First-principles data

crystal & method & remark & thermochemical threshold at 0 K [eV] \\
\hline
dissociative ionization of gas-phase SiOClBr by electron impact to give SiClBr⁺ + O + 2e⁻ & CCSD(T)//ωB97X-D3(BJ) & not checked against measurements & 14.90 \\